Simulation summary

At the r²SCAN level, Co₃Ga [P6₃/mmc] shows a net moment of 1.14 μB/atom. According to GGA-PBEsol, MoNiP [P-62m] has a lattice constant a of 5.793 Å and a lattice constant c of 3.708 Å. In the lab, it shows a = 5.858, c = 3.668 Å (Fe2P type, 298 K, powder X-ray diffraction). According to SevenNet-l3i5 (machine-learned potential), Pb substituting for Sb in Ge2SbAuTe5 [P3m1] (1 in 4) (remark: doubtful: it includes the strain energy of another functional's geometry) has a substitution energy of -0.37 eV. At the PBEsol+D3 level, a sheet of In2TeSe [P3m1] (1 layer) (remark: doubtful) shows an electron affinity of 4.54 eV. At the SevenNet-l3i5 (machine-learned potential) level, the rutile TiO₂ (100) surface (11.6 Å slab) shows a surface energy of 0.66 J/m2. When TiO2 (rutile, P42/mnm) is measured, the mean surface energy is 2.2 J/m² (calorimetry). At the GGA-PBEsol level, ordered W₀.₅Mo₀.₅ [P2₁/m] shows a shortest distance between two atoms of 2.717 Å. According to HSEsol, the diamond cubic Si (111) surface (hydrogen-terminated film, 9.5 Å thick) has a computed smallest direct gap of 2.480 eV. In the lab, bulk Si (Fd-3m) shows a smallest direct gap of 3.5 eV (single crystal, approximate). At the r²SCAN level, delta-AuSn [P63/mmc] shows a density of states within about 0.4 eV of the Fermi level of 0.325 states/eV per atom. At the HSE06@PBE level, the α-LiGaO₂ (112̄0) surface (8.7 Å slab) shows a computed band gap of 4.41 eV. When bulk LiGaO2 (Pna21) is measured, the band gap is 5.2 eV. At the HSE level, the In₂AlPSb₂ (010) surface [Imm2] (11.0 Å slab) (remark: doubtful: the step to a band edge, which was taken from another method's bands, may not hold here) shows a computed smallest direct gap of 1.050 eV. According to GGA-PBEsol, EuF2 [Fm-3m] (remark: doubtful) has a density of states within about 0.2 eV of the Fermi level of 0.243 states/eV per atom and a spin polarisation near the Fermi level of 93.30 %. At the GGA-PBEsol level, BiAs₇ [R3m] shows a density of 6.541 g/cm³, a mean distance to the nearest neighbour of 2.572 Å, a lattice constant a of 7.773 Å, a lattice constant c of 10.67 Å, a mean distance from Bi to its 6 nearest neighbours of 2.882 Å and a mean distance from As to its 6 nearest neighbours of 2.888 Å. At the r²SCAN level, HfTiN [Cmmm] shows a density of states within about 0.2 eV of the Fermi level of 0.425 states/eV per atom. At the r²SCAN level, a neutral Ga antisite on the In site (site 2 of 2) in In₂GaAlP₄ [R3m] (supercell size: 32 atoms) shows a mean outward shift of the defect site's first shell of neighbours of -0.129 Å and a largest shift of a host atom of 0.149 Å. According to GGA-PBEsol, Ti-site Mo (site 2 of 2) in LiTi₂O₄ [Imm2] (1/10 substitution) has a density of states within about 0.4 eV of the Fermi level of 0.217 states/eV per atom, a spin polarisation near the Fermi level of 3.26 % and a net spin moment of the cell of 1.11 μB. According to LAK, a neutral S vacancy (site 6 of 6) in WMoS3Te [P3m1] (48-atom cell) (remark: doubtful) has a net spin moment of the cell of 0.393 μB and a largest spin moment on one atom of 0.112 μB. According to PET-MAD-S 1.6 (machine-learned potential), the SnPbSTe (010) surface [Cm] (6.6 Å slab) has a surface energy of 0.41 J/m2. According to r²SCAN, Ag₂O₃ [Fdd2] has a computed band gap of 0.72 eV. According to r²SCAN+D3(BJ), a sheet of GeSSe [P3m1] (1 layer) has a computed band gap of 0.41 eV. At the GGA-PBE level, Ca₃Ag [Pm3̄m] shows an energy of formation of -0.05 eV/atom. At the PBE+D3(BJ) level, Br-site S (next to 3 Pb) in Pb₂SnBr₂I₄ [P3m1] (1/8 substitution) shows a lattice constant a of 4.448 Å, a lattice constant c of 20.23 Å, a mean distance from the doped site to its 3 nearest neighbours of 2.783 Å and a change in volume per atom of -1.523 %. At the GGA-PBEsol level, Ti₅C₂N₃ [I4/mmm] shows a density of states within about 0.4 eV of the Fermi level of 0.331 states/eV per atom. According to HSE06@PBE, a sheet of InGaS2 [R3m] (2 layers) has a computed smallest direct gap of 2.262 eV. At the PBE+D3 level, the (001) surface of BiAsO4 [I41/a] (8.7 Å film) (remark: doubtful: it includes the strain energy of another functional's geometry) shows a surface energy of 0.83 J/m2.